Calculated properties

formula & space group & functional & remark & result \\
\hline
HfRu (100) with a Ti$_3$Se$_4$ (10$\bar{1}$0) overlayer & - & r2SCAN+rVV10 & - & work of separation per unit area 2.45 J/m²; shortest interatomic distance across the interface 2.43 angstrom; contact potential difference V$_{CPD}$ -0.233 eV \\
CdZnTe$_2$ (112) [zincblende (110)] with a TaRu (101) overlayer & - & r2SCAN+rVV10 & this method failed a lab check: work of separation & work of separation per unit area 1.70 J/m² \\
Aurivillius-phase calcium bismuth tantalate & Cmc2$_1$, no. 36 & r2SCAN & - & minimum matching area on Ge(001) within 2% lattice mismatch 145 Å²; strain ε at the optimal simple lattice match with Ge(001) 4.4 % \\
LaFeO$_3$ (100) with a LaGaO$_3$ (100) overlayer & - & r2SCAN+rVV10 & - & work of separation per unit area 2.94 J/m²; shortest interatomic distance across the interface 1.97 angstrom; interfacial dipole -0.113 eV \\
Zr$_9$S$_2$ (110) contact to Ca$_3$GeO (100) & - & r2SCAN+rVV10 with HSE06 band edges & this method failed a lab check: a barrier's change between two metals on one substrate & n-SBH 0.590 eV; p-SBH 0.0201 eV \\
BaSnO$_3$ (110) with a NbAs (001) overlayer & - & r2SCAN+rVV10 & - & shortest interatomic distance across the interface 1.83 angstrom; interfacial dipole -0.165 eV \\
Co (0001)–HfO$_2$ (100) (polar orthorhombic hafnia structure) interface & - & r2SCAN+rVV10 & this method failed a lab check: a work of adhesion's change between two substrates & interface separation energy 1.40 J/m²; work of adhesion W$_{ad}$ (at most 2γ_metal) 1.40 J/m²; θ$_c$ 117 deg \\
I4/mmm TaNi2(110) on P-3m1 ZrSe2(0001) & - & r2SCAN+rVV10 & this method failed a lab check: work of separation & work of separation per unit area 1.40 J/m² \\